Simulation summary

* triclinic Mn3FeSn2P6O24 in P1: r2SCAN+U calculated lowest direct bandgap 0.47 eV, calculated E_gap with SO coupling 0.38 eV
* trigonal Ni2HgRb3F9 in P-3m1: HSE06 hybrid DFT calculated lowest direct bandgap 4.53 eV, calculated E_gap with SO coupling 4.46 eV
* Na3Sr2RuO6 in C2/m: HSE06 hybrid DFT calculated lowest direct bandgap 3.07 eV
* tetragonal SnZn2SiAs4 in I-42m: HSE06 hybrid DFT calculated lowest direct bandgap 0.78 eV, calculated E_gap with SO coupling 0.65 eV, calculated Eg^dir (with SOC) 0.67 eV
* triclinic TlWP2O8 in P-1: HSE06 hybrid DFT calculated lowest direct bandgap 1.58 eV
* orthorhombic SrRb2Br4 in Pbam: HSE06 hybrid DFT calculated lowest direct bandgap 5.46 eV, calculated E_gap with SO coupling 5.33 eV, calculated Eg^dir (with SOC) 5.33 eV
* rhombohedral AcCr3B4O12 in R32: HSE06 hybrid DFT calculated lowest direct bandgap 4.94 eV, calculated E_gap with SO coupling 4.87 eV
* rhombohedral MnMgCa3O6 in R-3c: HSE06 hybrid DFT calculated lowest direct bandgap 4.49 eV
* orthorhombic Be2Zn2K2Si3O11 in Imma: HSE06 hybrid DFT calculated lowest direct bandgap 5.53 eV, calculated E_gap with SO coupling 5.53 eV
* CuMnIO6 in P42nm: HSE06 hybrid DFT calculated lowest direct bandgap 2.00 eV, calculated E_gap with SO coupling 1.74 eV
* monoclinic FeMg3O4 in P21/m: r2SCAN+U calculated lowest direct bandgap 2.48 eV
* monoclinic VMnO4 in Pc: HSE06 hybrid DFT calculated lowest direct bandgap 1.86 eV
* rhombohedral BaZnSe2O8 in R-3: r2SCAN meta-GGA calculated lowest direct bandgap 4.26 eV
* monoclinic Co2CaSi4O12 in C2: HSE06 hybrid DFT calculated lowest direct bandgap 2.84 eV
* rhombohedral RhErSr3O6 in R-3c: HSE06 hybrid DFT (remark: 4f levels left out) calculated lowest direct bandgap 4.17 eV
* trigonal PuPbCsI6 in P312: HSE06 hybrid DFT calculated lowest direct bandgap 2.85 eV
* trigonal RaB12H12 in P31c: HSE06 hybrid DFT calculated lowest direct bandgap 6.80 eV, calculated E_gap with SO coupling 6.77 eV, calculated Eg^dir (with SOC) 6.79 eV
* InVSe2 in Cm: r2SCAN+rVV10 calculated lowest direct bandgap 0.45 eV
* orthorhombic AlKCs2As2 in Ibam: r2SCAN+rVV10 calculated lowest direct bandgap 1.25 eV
* cubic UMnRa2O6 in Fm-3m: HSE06 hybrid DFT calculated lowest direct bandgap 2.53 eV, calculated E_gap with SO coupling 2.40 eV
* monoclinic C4H2O4N2 in P21/c: HSE06 hybrid DFT calculated lowest direct bandgap 3.81 eV, calculated E_gap with SO coupling 3.78 eV
* trigonal Be2NaRb3F8 in P-3m1: GW (G0W0@r2SCAN) calculated lowest direct bandgap 11.92 eV, VBM quasiparticle weight Z 0.82, renormalisation factor Z at the conduction-band minimum 0.91, calculated E_gap with SO coupling 11.83 eV, calculated Eg^dir (with SOC) 11.90 eV
* monoclinic IrEuBa2O6 in C2/m: HSE06 hybrid DFT calculated lowest direct bandgap 1.14 eV
* monoclinic Cs2GeSe4 in C2/m: HSE06 hybrid DFT calculated lowest direct bandgap 2.66 eV, calculated E_gap with SO coupling 2.54 eV
* K2BaCeF8 in I-4m2: HSE06 hybrid DFT calculated lowest direct bandgap 4.81 eV, calculated E_gap with SO coupling 4.65 eV, calculated Eg^dir (with SOC) 4.66 eV
* monoclinic InBeRbF4 in P21/m: HSE06 hybrid DFT calculated lowest direct bandgap 3.49 eV, calculated E_gap with SO coupling 3.29 eV
* monoclinic GaSO5H in C2/c: HSE06 hybrid DFT calculated lowest direct bandgap 6.25 eV, calculated E_gap with SO coupling 6.25 eV
* rhombohedral RhLi6KO6 in R-3m: HSE06 hybrid DFT calculated lowest direct bandgap 1.40 eV
* C10H14CuO4 in P21/c: HSE06 hybrid DFT calculated lowest direct bandgap 3.69 eV
* rhombohedral scandium sesquisulfide in R-3c: r2SCAN meta-GGA calculated lowest direct bandgap 2.08 eV [experiment: Sc2S3 (Fddd): band gap = 2.8 eV]
* trigonal Mo2WSe2S4 in P3m1: GW (G0W0@r2SCAN) calculated lowest direct bandgap 1.29 eV, VBM quasiparticle weight Z 0.75, renormalisation factor Z at the conduction-band minimum 0.74, calculated E_gap with SO coupling 1.21 eV, calculated Eg^dir (with SOC) 1.21 eV
* ZnGaF5 in Immm: HSE06 hybrid DFT calculated lowest direct bandgap 6.90 eV, calculated E_gap with SO coupling 6.55 eV